DFT results

Formula  Space group  Theory  ΔE_f [eV atom⁻¹]
Sc2AsSe  P6_3/mmc, hexagonal  DFT-PBEsol  -1.61